Calculated properties

a-InZnO (In:Zn = 5:1), O atom (bonded to 3 In at 2.03 to 2.08 Å), sample 3, generated by quenching, no defect introduced | r²SCAN with semicore states (remark: such values missed their lab check; a learned potential made the glass) | C_Q (e²qQ/h) of ¹⁷O 5.40 MHz
a-In–Ga–Zn–O with cation ratio In:Ga:Zn = 3:2:1, O atom (bonded to 2 In and 1 Ga; 3.15 Å from the defect) at interstitial H (charge -1; as H on metal; nearest metals Zn at 1.7 Å, In at 1.8 Å, In at 2.6 Å, In at 3.3 Å and Ga at 3.7 Å) | r2SCAN (remark: such values missed their lab check; a learned potential made the glass; usually not the lowest form at this charge) | C_Q (e²qQ/h) of ¹⁷O 5.83 MHz | EFG asymmetry parameter η 0.07
a-GaZnO (Ga:Zn = 5:1), O atom (bonded to 3 Ga and 1 Zn at 1.87 to 2.18 Å), sample 5, generated by quenching, no defect introduced | r²SCAN with semicore states (remark: such values missed their lab check; a learned potential made the glass) | C_Q (e²qQ/h) of ¹⁷O -2.87 MHz
amorphous In-Ga oxide (In:Ga = 2:1), O atom (bonded to 4 In at 2.11 to 2.53 Å), defect-free, quenched sample 4 | LAK on r²SCAN geometries (remark: such values missed their lab check; a learned potential made the glass) | C_Q (e²qQ/h) of ¹⁷O 2.52 MHz
a-InGaO (In:Ga = 1:2), O atom (bonded to 1 In and 2 Ga; 2.78 Å from the defect) at an O vacancy (charge 0; the missing O was bonded to 3 In and 1 Ga; nearest metals In at 1.7 Å, Ga at 2.1 Å, In at 2.3 Å, In at 2.4 Å and Ga at 3.0 Å) | r2SCAN (remark: such values missed their lab check; a learned potential made the glass; the sign means little, as η is near 1) | C_Q (e²qQ/h) of ¹⁷O 4.31 MHz | EFG asymmetry parameter η 0.92
a-InGaO (In:Ga = 1:5), O atom (bonded to 3 Ga; 3.19 Å from the defect) at an O vacancy (charge +2; the missing O was bonded to 3 Ga; nearest metals Ga at 1.9 Å, Ga at 1.9 Å, Ga at 2.0 Å, Ga at 3.5 Å and Ga at 3.6 Å) | HSE06 on r²SCAN geometries (remark: such values missed their lab check; a learned potential made the glass) | C_Q (e²qQ/h) of ¹⁷O 6.92 MHz
amorphous In-Ga-Zn oxide (In:Ga:Zn = 3:1:1), O atom (bonded to 3 In at 2.06 to 2.16 Å), defect-free, quenched sample 6 | LAK on r²SCAN geometries (remark: such values missed their lab check; a learned potential made the glass; the sign means little, as η is near 1) | C_Q (e²qQ/h) of ¹⁷O 3.77 MHz
amorphous In-Ga-Zn oxide (In:Ga:Zn = 1:3:2), O atom (bonded to 1 In, 1 Ga and 1 Zn; 3.75 Å from the defect) at an O vacancy (charge +2; the missing O was bonded to 2 Ga and 1 Zn; nearest metals Ga at 1.9 Å, Zn at 2.1 Å, Ga at 2.6 Å, Ga at 3.2 Å and Zn at 3.3 Å) | HSE06 on r²SCAN geometries (remark: such values missed their lab check; a learned potential made the glass) | C_Q (e²qQ/h) of ¹⁷O 3.74 MHz
a-InGaO (In:Ga = 1:1), O atom (bonded to 3 Ga; 3.09 Å from the defect) at an O vacancy holding one H (charge +1; as H on metal; the missing O was bonded to 3 Ga; nearest metals Ga at 1.7 Å, Ga at 2.0 Å, Ga at 2.3 Å, Ga at 3.3 Å and In at 3.5 Å) | LAK on r²SCAN geometries (remark: such values missed their lab check; a learned potential made the glass) | C_Q (e²qQ/h) of ¹⁷O 4.73 MHz
amorphous In-Ga-Zn oxide (In:Ga:Zn = 1:4:1), O atom (bonded to 3 In and 1 Ga; 2.69 Å from the defect) at an O vacancy holding one H (charge +1; as H on metal; the missing O was bonded to 2 Ga; nearest metals Ga at 1.8 Å, Ga at 2.4 Å, Zn at 2.7 Å, Ga at 2.9 Å and Zn at 3.0 Å) | r2SCAN (remark: such values missed their lab check; a learned potential made the glass) | C_Q (e²qQ/h) of ¹⁷O 2.41 MHz | EFG asymmetry parameter η 0.43
a-In–Ga–Zn–O with cation ratio In:Ga:Zn = 4:1:1, O atom (neighbours Zn at 1.89 Å (which has 4 O), Zn at 1.96 Å (5 O), In at 1.98 Å (5 O); 2.5 Å from the defect) at an O vacancy with one H 3.7 Å away (charge -1; as H on metal; the missing O was bonded to 4 In; the metals nearest to the vacant site are Ga at 1.7 Å, In at 1.7 Å, In at 1.8 Å, In at 3.2 Å and Zn at 3.6 Å) | r2SCAN (remark: such values missed their lab check; a learned potential made the glass; it may ionize in a larger cell; metals trap two of the electrons, and in HSE06 such forms are almost never as stable as charge +1) | C_Q (e²qQ/h) of ¹⁷O -4.74 MHz | EFG asymmetry parameter η 0.85
a-In–Ga–Zn–O with cation ratio In:Ga:Zn = 2:3:1, O atom (bonded to 2 Ga and 2 Zn at 1.88 to 2.06 Å), sample 5, generated by quenching, no defect introduced | LAK on r²SCAN geometries (remark: such values missed their lab check; a learned potential made the glass) | C_Q (e²qQ/h) of ¹⁷O 1.23 MHz